compound, space group, system, theory, remark, result, experimental value
Pr3SbTe2, Immm, -, PBEsol, -, bulk modulus K 63 GPa, -
TmCu2Ge2 (thulium copper germanide), I4/mmm, -, r2SCAN+rVV10, -, crystallographic density D_x 9.11 g/cc; energy relative to competing phases -16 meV/atom; total DOS at the Fermi energy 0.19 per eV per atom, -
BaCaFeN2 (barium calcium iron nitride), C2/m, -, Boltzmann equation in r2SCAN, without scattering by spins, "ratio of largest to smallest principal lattice thermal conductivity at room temperature from the phonon Boltzmann equation at the r²SCAN level 1.57; 300 K lattice thermal conductivity (LTC) in the lowest-κ direction from r2SCAN Boltzmann transport calculations 4.79 W/mK; lattice thermal conductivity (κ_xx + κ_yy + κ_zz)/3 at room temperature (r2SCAN, BTE) 6.21 W/mK", -
SiPN3, P21, -, r²SCAN, -, shear modulus 118 GPa; Young's modulus 279 GPa, -
ZrOTe, P4/nmm, -, "AMSET without the carriers' screening of phonons (r2SCAN's bands fitted to HSE06's, with spin-orbit coupling)", -, "hole mobility at 900 K (AMSET) 17 cm²/Vs; p-type PF_max (AMSET, 900 K) 32.7 μW/(cm K²); AMSET thermopower at 900 K for 10¹⁹ cm⁻³ hole doping 448 uV/K; peak p-type ZT at 900 K with an assumed lattice thermal conductivity 1.05; AMSET hole mobility along the second-best axis at 900 K 22 cm²/Vs; 1/τ_POP (holes, pure crystal, 900 K) 166.6 per ps", -
CoCu2SiO5, C2/m, -, r2SCAN+U, with a line 91% as strong at 882 cm⁻¹, position of the strongest infrared absorption line 934 cm^-1, -
Cu2AlS3 (copper aluminum sulfide), Cc, -, r²SCAN, -, ΔE_f -0.7 eV atom⁻¹, -
YZr3N4 (yttrium zirconium nitride), Cmmm, spin-orbit: if heavy, isotropic Eliashberg theory in r2SCAN, -, "T_c (iso. Eliashberg, r2SCAN, incl. any SOC correction) 7.2 K", -
Ba5Hf4S13 (barium hafnium sulfide), I4/mmm, -, r2SCAN+rVV10, -, shear modulus 41 GPa; Young's modulus 103 GPa, -
strontium gallium germanate, C2, -, HSE06, -, calculated energy gap 4.9 eV, -
Ag2Te3 (silver telluride), Fdd2, (110) facet, r2SCAN+rVV10, perhaps lowered by a distortion, E_surf 0.3 J/m^2, -
Hf-Sn compound Hf5Sn2, Cmcm, -, r²SCAN, -, net magnetization 0.0 μ_B/atom, -
Ca2MgB2O6, C2/m, -, Boltzmann equation in the hybrid HSE06, -, "relative coherence contribution to the lattice thermal conductivity at room temperature (BTE, HSE06) 22.00 %; max-to-min anisotropy ratio of the phonon thermal conductivity at room temperature from HSE06 BTE calculations 1.25; smallest principal value of the lattice thermal conductivity tensor at room temperature (HSE06) 2.61 W/mK; average phonon linewidth-to-frequency ratio at room temperature from the Boltzmann transport equation with HSE06 4.90 %; average κ_L at room temperature (HSE06, BTE) 2.91 W/mK", -
Bi2Fe4O9, Pbam, -, HSE06, -, calculated energy gap 3.6 eV, band gap 2.1 eV (approximate value)
In2Ti2O7 (indium titanium oxide), C2/m, -, "self-consistent phonons (a learned potential corrected by r2SCAN, on DFT's structure as the potential relaxed it when warm)", -, "vibrational free energy at room temperature from SCPH with an r2SCAN-corrected potential 40.0 meV/atom; SCPH atomic volume at room temperature using an r2SCAN-corrected potential 13.78 Å³/atom; σ^A (300 K, SCPH, r²SCAN-corrected ML potential) 0.223", -
CuCdGaS3 (copper cadmium gallium sulfide), Cc, "temperature: 600, bands: hse06, carriers: holes, doping: 19", "AMSET without the carriers' screening of phonons (r2SCAN's bands fitted to HSE06's, with spin-orbit coupling)", -, "AMSET thermopower at 600 K for 10¹⁹ cm⁻³ hole doping 470 uV/K; p-type PF_max (AMSET, 600 K) 11.4 μW/(cm K²); p-type PF_max (AMSET, best axis, 600 K) 21.5 μW/(cm K²); AMSET p-type PF_best/PF_worst at 600 K and the optimal doping for the best axis 4.8; peak p-type ZT at 600 K with an assumed lattice thermal conductivity 0.48", -